Simulation summary

Compound	Symmetry	Case	Method	Remark	Result
C6H16I2N2Pd	C2/c, #15	at 4 GPa	rVV10	doubtful: the cell isn't fully relaxed	hole mass (harmonic mean over directions) 1.588 m_e
C2HgN2	I-42d, #122	-	GLLB-SC	-	hole mass (harmonic mean over directions) 2.938 m_e
Al4InGaP4As2	Cm	+1.5% uniaxial strain along [001]	PBEsol	-	hole mass (harmonic mean over directions) 0.245 m_e; energy relative to the unstrained cell 1.668 meV/atom; uniaxial stress, positive in tension 1.656 GPa
NbSbO5	P4/nmm, #129	-	r2SCAN	-	hole mass (harmonic mean over directions) 2.695 m_e
MgSnAs2O8	C2/m, #12	on the lattice of MgSnP2O8	r2SCAN	doubtful	hole mass (harmonic mean over directions) 1.699 m_e
I2Br	C2, #5	-	PBEsol+D3(BJ)	doubtful	hole mass (harmonic mean over directions) 0.967 m_e
Rb3VSeTe3	R3m	-	TASK	-	hole mass (harmonic mean over directions) 0.973 m_e
Ge6H16O4P2	P-1, #2	-	rVV10	-	hole mass (harmonic mean over directions) 1.460 m_e; shear modulus (Hill average) 5.02 GPa; Young's modulus (Hill average) 13.32 GPa; Poisson's ratio (Hill average) 0.326
BaAgBiS3	P21/m	-	PBEsol	doubtful	hole mass (harmonic mean over directions) 1.410 m_e
Tl2SiS3	C2/m	-	SG4	-	hole mass (harmonic mean over directions) 0.584 m_e
vacancy-ordered double perovskite Rb2SeBr6	-	-	PBEsol	doubtful	hole mass (harmonic mean over directions) 0.993 m_e
AlInSi2Te6	P312	-	LDA	doubtful	hole mass (harmonic mean over directions) 0.466 m_e
Cs2US4	I4/mmm	-	GAM	-	hole mass (harmonic mean over directions) 0.586 m_e; shear modulus (Hill average) 10.81 GPa; Young's modulus (Hill average) 28.42 GPa; elastic constant C11 65.22 GPa; elastic constant C12 11.75 GPa
CO2 phase III	-	-	r2SCAN	-	hole mass (harmonic mean over directions) 3.171 m_e
Zn2HgSe3	P1	-	r2SCAN+rVV10	-	hole mass (harmonic mean over directions) 0.480 m_e
Bi2O3	P-421c, #114	+0.5% biaxial strain in the (001) plane	r2SCAN	-	hole mass (harmonic mean over directions) 2.221 m_e; energy relative to the unstrained cell 0.051 meV/atom; mean in-plane stress, positive in tension 0.419 GPa
In2Al5P3As4	R3m	-	r2SCAN	-	hole mass (harmonic mean over directions) 0.285 m_e
Ne	Fm-3m, #225	-	LDA	doubtful	hole mass (harmonic mean over directions) 5.558 m_e
Cd5PbS3Se3	P3m1, #156	-	rev-vdW-DF2	-	hole mass (harmonic mean over directions) 0.394 m_e
LaGaN2	P3121, #152	-	mBJ	-	hole mass (harmonic mean over directions) 1.418 m_e
NaBrF6	R-3m	-	LDA	-	hole mass (harmonic mean over directions) 1.397 m_e
C2H6Hg	P21/c, #14	at 2 GPa	r2SCAN+D3(BJ)	-	hole mass (harmonic mean over directions) 1.593 m_e
Ag4Y3SbO4S4	I4mm	on the lattice of Ag4Bi3SbO4S4	r2SCAN	-	hole mass (harmonic mean over directions) 1.048 m_e
LiAgIn2Se4	I-4, #82	-	r2SCAN	-	hole mass (harmonic mean over directions) 0.452 m_e
Sn6H12N3OP	R3m	-	rVV10	doubtful	hole mass (harmonic mean over directions) 7.629 m_e
Ti2SSe3	P21/m	-	HSE06	-	hole mass (harmonic mean over directions) 0.446 m_e
Cd4SSe2Te	P-4m2, #115	+1% uniaxial strain along [001]	PBEsol	-	hole mass (harmonic mean over directions) 0.137 m_e; energy relative to the unstrained cell 0.177 meV/atom; uniaxial stress, positive in tension 0.246 GPa
MgMn2NbO6	P1, #1	-	r2SCAN	-	hole mass (harmonic mean over directions) 2.664 m_e; shear modulus (Hill average) 66.46 GPa; Young's modulus (Hill average) 174.7 GPa; largest spin moment on one atom 4.206 μB; Poisson's ratio (Hill average) 0.314; longitudinal speed of sound in a polycrystal 7.067 km/s
C18H12IN3O3	P-1, #2	-	LDA	-	hole mass (harmonic mean over directions) 4.388 m_e
Tl2TeCl4I2	I4/m, #87	-	PBEsol	-	hole mass (harmonic mean over directions) 1.374 m_e; shear modulus (Hill average) 6.73 GPa; Young's modulus (Hill average) 17.45 GPa; elastic constant C11 23.96 GPa; elastic constant C12 4.87 GPa
MgZn4S4Te	I-4m2, #119	on the lattice of MgCd4S4Te	MS2	-	hole mass (harmonic mean over directions) 0.585 m_e
post-perovskite MgGeO3	-	at 4 GPa	PBEsol	-	hole mass (harmonic mean over directions) 1.726 m_e